1. gas-phase formation of TaH4Br and SiH3Br from TaH3Br2 and SiH4 via ligand exchange: transition-state theory with Eckart tunneling on r²SCAN-D4//ωB97X-D3(BJ) (remark: not checked against measurements) log10 of the high-pressure-limit rate constant (cm³ molecule⁻¹ s⁻¹) at 100 °C -26.5, log10 of the high-pressure-limit rate constant (cm³ molecule⁻¹ s⁻¹) at 200 °C -22.7, log10 of the high-pressure-limit rate constant (cm³ molecule⁻¹ s⁻¹) at 300 °C -20.7, log10 of the high-pressure-limit rate constant (cm³ molecule⁻¹ s⁻¹) at 400 °C -19.6
2. gas-phase metathesis reaction Mo(N(CH3)2)4 + Al(CH3)3 ⟶ Mo(N(CH3)2)3(CH3) + Al(N(CH3)2)(CH3)2: transition-state theory with Eckart tunneling on PW6B95-D3(BJ)//ωB97X-D3(BJ) (remark: not checked against measurements; overstated, as the saddle lies below the reactants) log10 of the high-pressure-limit rate constant (cm³ molecule⁻¹ s⁻¹) at 100 °C -14.6, log10 of the high-pressure-limit rate constant (cm³ molecule⁻¹ s⁻¹) at 200 °C -14.6, log10 of the high-pressure-limit rate constant (cm³ molecule⁻¹ s⁻¹) at 300 °C -14.6, log10 of the high-pressure-limit rate constant (cm³ molecule⁻¹ s⁻¹) at 400 °C -14.5
3. the gas-phase insertion Sn(CH3)4 + GeH2 → Sn(GeH2CH3)(CH3)3: transition-state theory with Eckart tunneling on CCSD(T)//ωB97X-D3(BJ) (remark: the same calculation in ωB97M-V missed its lab check on rates; may be far slower at low pressure; its basis overbinds saddles with such heavy atoms, so the barrier is probably too low) log10 of the high-pressure-limit rate constant (cm³ molecule⁻¹ s⁻¹) at 100 °C -14.8, log10 of the high-pressure-limit rate constant (cm³ molecule⁻¹ s⁻¹) at 200 °C -14.6, log10 of the high-pressure-limit rate constant (cm³ molecule⁻¹ s⁻¹) at 300 °C -14.4, log10 of the high-pressure-limit rate constant (cm³ molecule⁻¹ s⁻¹) at 400 °C -14.2
4. reaction of HfH2(CH3O)2 with H2 to form HfH3(CH3O) and CH3OH in the gas phase: transition-state theory with Eckart tunneling on PW6B95-D3(BJ)//ωB97X-D3(BJ) (remark: the same calculation in ωB97M-V missed its lab check on rates; in ωB97M-V at 300 °C it's limited by the products' separation, so only an upper bound) log10 of the high-pressure-limit rate constant (cm³ molecule⁻¹ s⁻¹) at 100 °C -36.1, log10 of the high-pressure-limit rate constant (cm³ molecule⁻¹ s⁻¹) at 200 °C -30.1, log10 of the high-pressure-limit rate constant (cm³ molecule⁻¹ s⁻¹) at 300 °C -26.3, log10 of the high-pressure-limit rate constant (cm³ molecule⁻¹ s⁻¹) at 400 °C -23.9
5. gas-phase oxidative addition Rh(EtCp) + CH4 → RhH(EtCp)(CH3): transition-state theory with Eckart tunneling on CCSD(T)//ωB97X-D3(BJ) (remark: the same calculation in ωB97M-V missed its lab check on rates; needs a change of spin, so may be far slower; may be far slower at low pressure; a path in another spin may be far faster; its basis overbinds saddles with such heavy atoms, so the barrier is probably too low) singlet-channel log₁₀[k∞(100 °C)/(cm³ molecule⁻¹ s⁻¹)] -10.9, singlet-channel log₁₀[k∞(200 °C)/(cm³ molecule⁻¹ s⁻¹)] -11.4, singlet-channel log₁₀[k∞(300 °C)/(cm³ molecule⁻¹ s⁻¹)] -11.7, singlet-channel log₁₀[k∞(400 °C)/(cm³ molecule⁻¹ s⁻¹)] -11.9
6. protolytic cleavage of a ligand from SnCl4 by HN(CH3)2 yielding Sn(N(CH3)2)Cl3 and HCl in the gas phase: transition-state theory with Eckart tunneling on CCSD(T)//ωB97X-D3(BJ) (remark: the same calculation in ωB97M-V missed its lab check on rates; its basis overbinds saddles with such heavy atoms, so the barrier is probably too low) log10 of the high-pressure-limit rate constant (cm³ molecule⁻¹ s⁻¹) at 100 °C -18.7, log10 of the high-pressure-limit rate constant (cm³ molecule⁻¹ s⁻¹) at 200 °C -17.8, log10 of the high-pressure-limit rate constant (cm³ molecule⁻¹ s⁻¹) at 300 °C -17.2, log10 of the high-pressure-limit rate constant (cm³ molecule⁻¹ s⁻¹) at 400 °C -16.8
7. reaction of Ga(C2H5)3 with HBr to form Ga(C2H5)2Br and C2H6 in the gas phase: transition-state theory with Eckart tunneling on ωB97M-V//ωB97X-D3(BJ) (remark: this method missed its lab check on rates) log10 of the high-pressure-limit rate constant (cm³ molecule⁻¹ s⁻¹) at 100 °C -14.8, log10 of the high-pressure-limit rate constant (cm³ molecule⁻¹ s⁻¹) at 200 °C -14.5, log10 of the high-pressure-limit rate constant (cm³ molecule⁻¹ s⁻¹) at 300 °C -14.3, log10 of the high-pressure-limit rate constant (cm³ molecule⁻¹ s⁻¹) at 400 °C -14.1
8. gas-phase protolysis Nb(N(CH3)2)5 + N2H4 → Nb(N(CH3)2)4(NH2NH) + HN(CH3)2: transition-state theory with Eckart tunneling on PBE0-D3(BJ)//ωB97X-D3(BJ) (remark: the same calculation in ωB97M-V missed its lab check on rates) log10 of the high-pressure-limit rate constant (cm³ molecule⁻¹ s⁻¹) at 100 °C -20.4, log10 of the high-pressure-limit rate constant (cm³ molecule⁻¹ s⁻¹) at 200 °C -19.5, log10 of the high-pressure-limit rate constant (cm³ molecule⁻¹ s⁻¹) at 300 °C -18.8, log10 of the high-pressure-limit rate constant (cm³ molecule⁻¹ s⁻¹) at 400 °C -18.3
9. gas-phase protolysis SiH3N(CH3)2 + (CH3)3CNH2 → SiH2(N(CH3)2)(NHC(CH3)3) + H2: transition-state theory with Eckart tunneling on ωB97M-V//ωB97X-D3(BJ) (remark: this method missed its lab check on rates) log10 of the high-pressure-limit rate constant (cm³ molecule⁻¹ s⁻¹) at 100 °C -34.5, log10 of the high-pressure-limit rate constant (cm³ molecule⁻¹ s⁻¹) at 200 °C -30.8, log10 of the high-pressure-limit rate constant (cm³ molecule⁻¹ s⁻¹) at 300 °C -28.3, log10 of the high-pressure-limit rate constant (cm³ molecule⁻¹ s⁻¹) at 400 °C -26.5
10. the gas-phase ligand exchange Rh(CH2CHCH2)3 + GeH4 → RhH(CH2CHCH2)2 + GeH3CH2CHCH2: transition-state theory with Eckart tunneling on ωB97M-V//ωB97X-D3(BJ) (remark: not checked against measurements; part of the path wasn't followed, so the barrier may be higher) log10 of the high-pressure-limit rate constant (cm³ molecule⁻¹ s⁻¹) at 100 °C -27.3, log10 of the high-pressure-limit rate constant (cm³ molecule⁻¹ s⁻¹) at 200 °C -24.5, log10 of the high-pressure-limit rate constant (cm³ molecule⁻¹ s⁻¹) at 300 °C -22.6, log10 of the high-pressure-limit rate constant (cm³ molecule⁻¹ s⁻¹) at 400 °C -21.3
11. the gas-phase ligand exchange Hf(N(CH3)2)3Cp + AlH3 → HfH(N(CH3)2)3 + AlH2Cp: transition-state theory with Eckart tunneling on PW6B95-D3(BJ)//ωB97X-D3(BJ) (remark: not checked against measurements; in ωB97M-V at 300 °C it's limited by the products' separation, so only an upper bound; overstated, as the saddle lies below the reactants; the pair may be trapped as a complex) log10 of the high-pressure-limit rate constant (cm³ molecule⁻¹ s⁻¹) at 100 °C -19.1, log10 of the high-pressure-limit rate constant (cm³ molecule⁻¹ s⁻¹) at 200 °C -16.6, log10 of the high-pressure-limit rate constant (cm³ molecule⁻¹ s⁻¹) at 300 °C -15.0, log10 of the high-pressure-limit rate constant (cm³ molecule⁻¹ s⁻¹) at 400 °C -13.9
12. gas-phase oxidative addition Ru(cod)(CO)2 + SiH2Cl2 → RuH(SiHCl2)(cod)(CO)2, cod: 1,5-cyclooctadiene: transition-state theory with Eckart tunneling on r²SCAN-D4//ωB97X-D3(BJ) (remark: the same calculation in ωB97M-V missed its lab check on rates; overstated, as the saddle lies below the reactants; may be far slower at low pressure) log10 of the high-pressure-limit rate constant (cm³ molecule⁻¹ s⁻¹) at 100 °C -13.6, log10 of the high-pressure-limit rate constant (cm³ molecule⁻¹ s⁻¹) at 200 °C -14.0, log10 of the high-pressure-limit rate constant (cm³ molecule⁻¹ s⁻¹) at 300 °C -14.3, log10 of the high-pressure-limit rate constant (cm³ molecule⁻¹ s⁻¹) at 400 °C -14.4
13. reaction of Ta(CH3O)(CH3)2Cl2 with CH3OH to form Ta(CH3O)2(CH3)Cl2 and CH4 in the gas phase: transition-state theory with Eckart tunneling on ωB97M-V//ωB97X-D3(BJ) (remark: this method missed its lab check on rates) log10 of the high-pressure-limit rate constant (cm³ molecule⁻¹ s⁻¹) at 100 °C -17.6, log10 of the high-pressure-limit rate constant (cm³ molecule⁻¹ s⁻¹) at 200 °C -17.2, log10 of the high-pressure-limit rate constant (cm³ molecule⁻¹ s⁻¹) at 300 °C -16.8, log10 of the high-pressure-limit rate constant (cm³ molecule⁻¹ s⁻¹) at 400 °C -16.5
14. gas-phase insertion reaction of GeH2 with SiCl(CH3)3 giving CH3GeH2SiCl(CH3)CH3: transition-state theory with Eckart tunneling on CCSD(T)//ωB97X-D3(BJ) (remark: the same calculation in ωB97M-V missed its lab check on rates; may be far slower at low pressure; its basis overbinds saddles with such heavy atoms, so the barrier is probably too low) log10 of the high-pressure-limit rate constant (cm³ molecule⁻¹ s⁻¹) at 100 °C -25.0, log10 of the high-pressure-limit rate constant (cm³ molecule⁻¹ s⁻¹) at 200 °C -22.7, log10 of the high-pressure-limit rate constant (cm³ molecule⁻¹ s⁻¹) at 300 °C -21.2, log10 of the high-pressure-limit rate constant (cm³ molecule⁻¹ s⁻¹) at 400 °C -20.1
15. the gas-phase reaction Ru(cyclo[CHCHCHCHN])(EtCp) + Si(NH2)4 → Ru(cyclo[CHCHCHCHN])(NHSi(NH2)3) + EtCpH, second reactant: a molecular model of an amino group; surface modeled: silicon nitride; EtCpH: 1-ethylcyclopentadiene: transition-state theory with Eckart tunneling on PW6B95-D3(BJ)//ωB97X-D3(BJ) (remark: not checked against measurements; another of the model's groups binds in the highest saddle, which may lie too low) log10 of the high-pressure-limit rate constant (cm³ molecule⁻¹ s⁻¹) at 100 °C -43.5, log10 of the high-pressure-limit rate constant (cm³ molecule⁻¹ s⁻¹) at 200 °C -37.7, log10 of the high-pressure-limit rate constant (cm³ molecule⁻¹ s⁻¹) at 300 °C -33.9, log10 of the high-pressure-limit rate constant (cm³ molecule⁻¹ s⁻¹) at 400 °C -31.2
16. the gas-phase oxidative addition MoCl4 + H2S → MoH(SH)Cl4: transition-state theory with Eckart tunneling on ωB97M-V//ωB97X-D3(BJ) (remark: this method missed its lab check on rates; needs a change of spin, so may be far slower; another path, which needs no crossing of spins, may set the rate; may be far slower at low pressure) singlet-channel log₁₀[k∞(100 °C)/(cm³ molecule⁻¹ s⁻¹)] -33.5, singlet-channel log₁₀[k∞(200 °C)/(cm³ molecule⁻¹ s⁻¹)] -29.3, singlet-channel log₁₀[k∞(300 °C)/(cm³ molecule⁻¹ s⁻¹)] -26.6, singlet-channel log₁₀[k∞(400 °C)/(cm³ molecule⁻¹ s⁻¹)] -24.6
17. vapor-phase conversion of CoCl2 into Co(C2H5)Cl2I via CH3CH2I oxidative addition: transition-state theory with Eckart tunneling on ωB97M-V//ωB97X-D3(BJ) (remark: this method missed its lab check on rates; needs a change of spin, so may be far slower; may be far slower at low pressure; backside and radical paths weren't searched) log₁₀(k∞/cm³ molecule⁻¹ s⁻¹) at 100 °C for the quartet pathway -27.5, log₁₀(k∞/cm³ molecule⁻¹ s⁻¹) at 200 °C for the quartet pathway -24.6, log₁₀(k∞/cm³ molecule⁻¹ s⁻¹) at 300 °C for the quartet pathway -22.6, log₁₀(k∞/cm³ molecule⁻¹ s⁻¹) at 400 °C for the quartet pathway -21.2
18. gas-phase silylation Sc(Me-amd)Cp2 + Si2H6 → Sc(SiH3)Cp2 + SiH3N(C(CH3)(NCH3))(CH3), Me-amd: N,N'-dimethylacetamidinate: transition-state theory with Eckart tunneling on ωB97M-V//ωB97X-D3(BJ) (remark: not checked against measurements; part of the path wasn't followed, so the barrier may be higher) log10 of the high-pressure-limit rate constant (cm³ molecule⁻¹ s⁻¹) at 100 °C -30.3, log10 of the high-pressure-limit rate constant (cm³ molecule⁻¹ s⁻¹) at 200 °C -27.5, log10 of the high-pressure-limit rate constant (cm³ molecule⁻¹ s⁻¹) at 300 °C -25.7, log10 of the high-pressure-limit rate constant (cm³ molecule⁻¹ s⁻¹) at 400 °C -24.3
19. reaction MoOCl3(g) + SiH2Cl2(g) → MoO(SiHCl2)Cl2(g) + HCl(g): transition-state theory with Eckart tunneling on r²SCAN-D4//ωB97X-D3(BJ) (remark: not checked against measurements) log10 of the high-pressure-limit rate constant (cm³ molecule⁻¹ s⁻¹) at 100 °C -29.5, log10 of the high-pressure-limit rate constant (cm³ molecule⁻¹ s⁻¹) at 200 °C -26.5, log10 of the high-pressure-limit rate constant (cm³ molecule⁻¹ s⁻¹) at 300 °C -24.5, log10 of the high-pressure-limit rate constant (cm³ molecule⁻¹ s⁻¹) at 400 °C -23.0
20. gas-phase abstraction Ir(acac)3 + H → Ir(CH3C(O)CHC(CH2)O)(acac)2 + H2, acac: acetylacetonate: transition-state theory with Eckart tunneling on ωB97M-V//ωB97X-D3(BJ) (remark: not checked against measurements) log10 of the high-pressure-limit rate constant (cm³ molecule⁻¹ s⁻¹) at 100 °C -14.3, log10 of the high-pressure-limit rate constant (cm³ molecule⁻¹ s⁻¹) at 200 °C -13.5, log10 of the high-pressure-limit rate constant (cm³ molecule⁻¹ s⁻¹) at 300 °C -12.9, log10 of the high-pressure-limit rate constant (cm³ molecule⁻¹ s⁻¹) at 400 °C -12.5
21. gas-phase protolysis Pt(CH3)2(cod) + PH3 → Pt(CH3)(PH2)(cod) + CH4, cod: 1,5-cyclooctadiene: transition-state theory with Eckart tunneling on PW6B95-D3(BJ)//ωB97X-D3(BJ) (remark: the same calculation in ωB97M-V missed its lab check on rates) log10 of the high-pressure-limit rate constant (cm³ molecule⁻¹ s⁻¹) at 100 °C -29.5, log10 of the high-pressure-limit rate constant (cm³ molecule⁻¹ s⁻¹) at 200 °C -26.3, log10 of the high-pressure-limit rate constant (cm³ molecule⁻¹ s⁻¹) at 300 °C -24.2, log10 of the high-pressure-limit rate constant (cm³ molecule⁻¹ s⁻¹) at 400 °C -22.7
22. abstraction Al(C2H5)3(g) + CF3(g) → Al(CH3CH)(C2H5)2(g) + CHF3(g): transition-state theory with Eckart tunneling on PW6B95-D3(BJ)//ωB97X-D3(BJ) log10 of the high-pressure-limit rate constant (cm³ molecule⁻¹ s⁻¹) at 100 °C -15.8, log10 of the high-pressure-limit rate constant (cm³ molecule⁻¹ s⁻¹) at 200 °C -15.5, log10 of the high-pressure-limit rate constant (cm³ molecule⁻¹ s⁻¹) at 300 °C -15.2, log10 of the high-pressure-limit rate constant (cm³ molecule⁻¹ s⁻¹) at 400 °C -15.0
23. gas-phase reaction CrO2Cl2 + (CH3)3CNH2 → CrO2((CH3)3CNH)Cl + HCl: transition-state theory with Eckart tunneling on PW6B95-D3(BJ)//ωB97X-D3(BJ) (remark: the same calculation in ωB97M-V missed its lab check on rates) log10 of the high-pressure-limit rate constant (cm³ molecule⁻¹ s⁻¹) at 100 °C -21.3, log10 of the high-pressure-limit rate constant (cm³ molecule⁻¹ s⁻¹) at 200 °C -20.1, log10 of the high-pressure-limit rate constant (cm³ molecule⁻¹ s⁻¹) at 300 °C -19.2, log10 of the high-pressure-limit rate constant (cm³ molecule⁻¹ s⁻¹) at 400 °C -18.7
24. reaction of TiCl3F with HCl to form TiCl4 and HF in the gas phase: transition-state theory with Eckart tunneling on CCSD(T)//ωB97X-D3(BJ) (remark: the same calculation in ωB97M-V missed its lab check on rates; its basis overbinds saddles with such heavy atoms, so the barrier is probably too low) log10 of the high-pressure-limit rate constant (cm³ molecule⁻¹ s⁻¹) at 100 °C -21.5, log10 of the high-pressure-limit rate constant (cm³ molecule⁻¹ s⁻¹) at 200 °C -19.8, log10 of the high-pressure-limit rate constant (cm³ molecule⁻¹ s⁻¹) at 300 °C -18.6, log10 of the high-pressure-limit rate constant (cm³ molecule⁻¹ s⁻¹) at 400 °C -17.8